First-principles data

[HSE06] (001)-oriented monoclinic RhBi₂ surface (space group P2₁/c, #14), 6.2 Å film (remark: doubtful: it includes the strain energy of another functional's geometry): surface energy = 0.30 J/m²
[HSE06] Y5SiSe4 (space group I4/m), (100) surface, 18.1 Å film: work function = 2.52 eV
[r2SCAN+SOC] SrAuBi2 (space group P4/nmm), (100) surface, 4.7 Å film: work function = 3.78 eV
[HISS] Ti2IrSi2 (space group P4/mbm), (100) surface, 9.1 Å film: calculated band gap = 0.00 eV
[PBEsol] chalcopyrite cadmium silicon arsenide, Ni_Cd, 1 in 8 (remark: doubtful: the moment doesn't fit the electron count, so bands are partly filled on this k-mesh): net spin moment of the cell = 1.188 μB, largest spin moment on one atom = 0.541 μB
[WC] orthorhombic potassium aurate (KAuO₂) (space group Cmcm, #63), (100)-oriented surface, 10.8 Å film: electron affinity = 2.93 eV
[HSE06] monoclinic Cs₂ZrCl₄Br₂ (space group C2/m, #12), neutral V_Br, 36-atom cell: calculated widest gap near the Fermi level = 3.723 eV, calculated gap between filled and empty levels = 0.715 eV, net spin moment of the cell = 1 μB, largest spin moment on one atom = 0.674 μB
[PBEsol] hexagonal Hf₃Rh₂NiGa₃ (space group P6̄2m, #189): volume = 15.9 Å³ per atom
[HSE06] tetragonal silver aluminum selenide (AgAlSe₂) (space group P4̄m2, #115): calculated widest gap near the Fermi level = 1.799 eV, calculated gap between filled and empty levels = 1.799 eV; vs lab value: AgAlSe2 (chalcopyrite, I-42d): band gap = 2.55 eV
[LDA] tetragonal Pt₂CuAl (space group P4/mmm, #123), In_Cu, 1 in 8 (remark: doubtful: it includes the strain energy of another functional's geometry): substitution energy = 0.36 eV
[PET-MAD-S 1.6 (machine-learned potential)] (001)-oriented orthorhombic Y₂InN surface (space group Cmcm, #63), 12.0 Å film: surface energy = 0.98 J/m²
[HSEsol] cubic thulium (Tm) (space group Fm3̄m, #225): largest spin moment on one atom = 1.026 μB; vs lab value: Tm (phase not stated): ordered moment = 7 μB (for Tm, 4.2 K, neutron diffraction)
[r2SCAN] Ti₂NbRu₃, film, in (110) orientation,, about 9 Å thick ({110} on the underlying cubic axes), with Co for the outermost Ru: work function = 4.18 eV
[r2SCAN+SOC] trigonal WTiSiC₃ (space group P3m1, #156): density of states within about 0.4 eV of the Fermi level = 0.345 states/eV per atom
[PBEsol] (100)-oriented orthorhombic InMnF₃ surface (space group Ama2, #40), 4.1 Å film (remark: not the ground state): largest spin moment on one atom = 4.067 μB
[PBEsol] orthorhombic KNaPdAs₂ (space group Cmcm, #63): calculated band gap = 0.45 eV